Computed values

According to r²SCAN, CaSn<sub>2</sub> (space group P-3m1, #164) (+3% uniaxial deformation along [11-20]) has an E(ε) − E(0) of 3.435 meV per atom and a σ<sub>uniaxial</sub> (tensile > 0) of 1.322 GPa.
According to r²SCAN, Heusler ScCu2In (space group Fm-3m) (+2% biaxial strain in the (001) plane, other dimensions held) has a density of states N(E) averaged over approximately E<sub>F</sub> ± 0.2 eV of 0.362 states/eV per atom, a Fermi velocity averaged over the Fermi surface of 6.169 10⁵ m/s, an E(ε) − E(0) of 9.145 meV per atom and a direction-averaged in-plane stress σ<sub>ip</sub> (positive for tension) of 4.274 GPa.
According to HSE06, Mg2SnSe4 (space group I-42m) (on the lattice of Mg2GeSe4) has a computed direct gap E<sub>g</sub>,dir of 2.733 eV.
At the HSE06 level, InAl<sub>3</sub>Sb<sub>4</sub> (space group I-42m, #121) shows a computed electronic band gap of 1.58 eV.